{"compound": "Sc2N", "space_group": "R-3m", "system": "temperature: 300", "method": "PET-OMAD, anharmonic (SCPH), static frequency at 300 K, on a structure that the potential relaxed and DFT didn't", "lowest static optical phonon frequency at Γ (SCPH, ML potential, 300 K) [cm⁻¹]": 205}